We ran r2SCAN+rVV10 on the ligand transfer F* + TiCl4 → Cl* + TiFCl3, which hands Cl to a top Ga atom (originally bonded to 6 F) on GaF₃(01-12) (6-fold coordinated site) (in-plane supercell area: 2.01 nm2) (remark: the saddle covers only part of the step; the saddle may be that of another motion) and found that its r(Cl-Ga) at the TS, bond formed is 2.75 Å, its r(Ti-F) at the TS, bond formed is 1.78 Å, its titanium-chlorine distance in the transition-state geometry, for the bond that breaks is 4.06 Å, its fluorine-gallium distance in the transition-state geometry, for the bond that breaks is 2.29 Å and its lower-bound estimate of the imaginary harmonic frequency at the transition state is 74 cm⁻¹.